When a Σ13(510) grain boundary in copper with one sulfur atom occupying interstice 1 and another replacing the host atom at the compressed site is calculated with r²SCAN (on a learned potential's structure), the specific resistance γR is 0.944 fΩ m².